HSE06 gives BiIn$_3$O$_{16}$Ta$_4$ (P1) (remark: doubtful: the cell and its end members may not have kept one structure) an excess enthalpy over a mechanical mixture of P$\bar{1}$ BiTaO$_4$ and P$\bar{1}$ InTaO$_4$ of 18.14 meV/atom.

r²SCAN predicts that BiInO$_8$Ta$_2$ (P$\bar{1}$) (remark: doubtful: the cell and its end members may not have kept one structure) has an excess enthalpy over a mechanical mixture of P$\bar{1}$ BiTaO$_4$ and P$\bar{1}$ InTaO$_4$ of 7.884 meV/atom.